Simulation summary

crystal	case	theory	remark	in-plane σ_bulk parallel to the 5.19 Å cell edge at the same strain (σ > 0 in tension) [GPa]	normal stress in the film plane at 90° to the 5.19 Å cell edge for bulk material under identical strain (compression negative) [GPa]	abs(σxy) of the bulk at equal strain (x ∥ 5.19 Å cell edge, xy = film plane) [GPa]
slab model of the tetragonal HfO2 (112) surface (P42/nmc, free-standing, 8 cation layers)	indexed with a = 3.6 Å, b = 3.6 Å, c = 5.2 Å, clean slab biaxially strained by +3%	r2SCAN+rVV10	not checked against measurements	12.35	1.00	0.05